Calculated properties

Hf2Ni3PdAl2 [P-4m2, tetragonal]; DFT-r2SCAN; Fermi-level density of states 0.65 per eV per atom
EuCu4Al8 [I4/mmm, tetragonal]; DFT-r2SCAN (remark: metallic, and in good metals electrons carry most of the heat); bulk-to-shear modulus ratio 1.43; longitudinal sound velocity v_L 6.29 km/s; shear wave velocity 3.78 km/s; v_m 4.19 km/s; characteristic Debye temperature Θ 503 K; minimal lattice thermal conductivity (k_min) 1.3 W m⁻¹ K⁻¹